Compound & Symmetry & Theory & Lowest optical phonon at the zone centre (negative if imaginary) [cm⁻¹] \\
\hline
RbNaCa2AsSb & P4mm, tetragonal & PBEsol & -30.73 \\